{"formula": "AuCuSb2", "sg": "Amm2, orthorhombic", "xc": "r2SCAN+SOC", "density of states within about 0.2 eV of the Fermi energy [states/eV per atom]": 0.312, "mean Fermi velocity ⟨vF⟩ [10⁵ m/s]": 7.705}
{"formula": "Ga3Al2N2As3", "sg": "R3m, rhombohedral", "xc": "GGA-PBEsol", "density of states within about 0.2 eV of the Fermi energy [states/eV per atom]": 0.108}
{"formula": "NbAsP", "sg": "P4/nmm", "xc": "DFT-LDA", "density of states within about 0.2 eV of the Fermi energy [states/eV per atom]": 0.406}
{"formula": "CaPr2S3", "sg": "P-3m1, trigonal", "xc": "TASK", "density of states within about 0.2 eV of the Fermi energy [states/eV per atom]": 1.392, "spin polarization near the Fermi level [%]": 87.54, "maximum spin magnetic moment on a single atom [Bohr magnetons]": 2.201}
{"formula": "V3NbN4", "sg": "Pmm2, orthorhombic", "xc": "r²SCAN", "density of states within about 0.2 eV of the Fermi energy [states/eV per atom]": 0.123}
{"formula": "Sr2MnO3", "sg": "Immm, orthorhombic", "case": "fixed Sr2CuO3 cell", "xc": "r²SCAN", "density of states within about 0.2 eV of the Fermi energy [states/eV per atom]": 0.101, "spin polarization near the Fermi level [%]": 5.81, "maximum spin magnetic moment on a single atom [Bohr magnetons]": 3.218}
{"formula": "Zr2CdC", "sg": "P63/mmc", "xc": "MS2", "density of states within about 0.2 eV of the Fermi energy [states/eV per atom]": 0.652}
{"formula": "Ti4Ru3Ag", "sg": "Pmmm, orthorhombic", "xc": "HSE12s+SOC", "density of states within about 0.2 eV of the Fermi energy [states/eV per atom]": 0.530}
{"formula": "PtTe5", "sg": "P2/m, monoclinic", "case": "+3.38% shear deformation between [010] and [100]", "xc": "r2SCAN+SOC", "density of states within about 0.2 eV of the Fermi energy [states/eV per atom]": 0.235, "elastic strain energy [meV/atom]": 3.535, "shear stress τ [GPa]": 1.101}
{"formula": "Ti3Ni", "sg": "P4/mmm, tetragonal", "xc": "HSE", "density of states within about 0.2 eV of the Fermi energy [states/eV per atom]": 0.752, "mean Fermi velocity ⟨vF⟩ [10⁵ m/s]": 2.912}
{"formula": "TiPdSi", "sg": "P63mc, hexagonal", "xc": "GGA-PBEsol", "density of states within about 0.2 eV of the Fermi energy [states/eV per atom]": 0.393, "Voigt–Reuss–Hill shear modulus [GPa]": 70.39, "VRH Young's modulus [GPa]": 184.6, "second-order elastic constant C11 [GPa]": 297.1, "second-order elastic constant C12 [GPa]": 154.3, "second-order elastic constant C13 [GPa]": 107.9}
{"formula": "HfZr2Ru3", "sg": "P4/mmm, tetragonal", "xc": "r2SCAN+rVV10", "density of states within about 0.2 eV of the Fermi energy [states/eV per atom]": 0.233}